DFT results

Q: What does MGGAC give for RbO4Br [No. 62]?
A: The theoretical direct band gap is 5.163 eV.